Computed values

Task: estimate the r²SCAN result for tetragonal Ag₄HfSc in P4/mmm.
Answer: crystal density 9.824 g/cc, ⟨dNN⟩ 2.893 Å, length of lattice vector a 3.527 Å, c 8.900 Å and average distance from the Ag site to its 10 nearest neighbors 2.913 Å

Task: estimate the PBEsol result for hexagonal Ni₅Pt in P6̄m2 ((0001) in-plane biaxial strain of +1.5%, no out-of-plane cell relaxation).
Answer: near-Fermi-level density of states (DOS, window half-width ≈ 0.2 eV) 2.039 states/eV per atom, electron spin polarization in an energy window around EF -81.75 %, largest local spin magnetic moment μ_spin 0.746 Bohr magnetons, energy relative to the unstrained structure 8.253 meV atom⁻¹ and avg. in-plane stress (+ = tension) 7.425 GPa

Task: estimate the sX-LDA result for CuAl2-type In₂Cu in I4/mcm.
Answer: calculated band gap 0.0 eV

Task: estimate the MACE-MPA-0 (machine-learned potential) result for Na2YBiSe4 in P2/m.
Answer: minimum optical phonon frequency ω_min at the Γ point (imaginary modes negative) 51.33 cm-1

Task: estimate the PET-OMat-S (machine-learned potential) result for monoclinic InZnAgS₃ in Cm.
Answer: formation enthalpy -0.6 eV/atom

Q: What does HSE06 give for trigonal MoNb₂TaP₄ in P3m1?
A: The near-Fermi-level density of states (DOS, window half-width ≈ 0.2 eV) is 0.266 states/eV per atom.

Task: estimate the WC result for Cu5Si in P-62m (remark: without LO-TO splitting).
Answer: highest Γ-point phonon frequency 319 cm-1

Task: estimate the SCAN+rVV10 result for TaNb2B6 in R-3m.
Answer: formation enthalpy -0.7 eV/atom